DFT results

Within LAK on r2SCAN geometries, MgZnO2 in space group Pmc2₁ doped to 2.6×10²¹ cm⁻³ with Sb on the Zn sublattice (12.5% of sites) (ordered alloy, periodic array of neutral dopants, at the undoped r2SCAN lattice, site symmetry m, no spin-orbit coupling) (remark: not checked against measurements; the host is distorted throughout the cell; another form is close in energy, and other methods may prefer it) is found to have a calculated mean height above the valence band edge of the minority-spin impurity band in the forbidden gap of 1.35 eV, a calculated low-energy edge of the spin-minority impurity band (IB) in the forbidden gap, measured from the VB top of 1.00 eV, a calculated highest energy of the dopant-induced gap band in the minority spin channel with respect to the VBM of 1.47 eV, an electron filling of the in-gap impurity band (minority spin) of 100 %, a Sb contribution to the minority-spin impurity band in the band gap of 29 % and a total projected weight on Sb's neighbors of the in-gap impurity states in the minority spin channel of 58 %.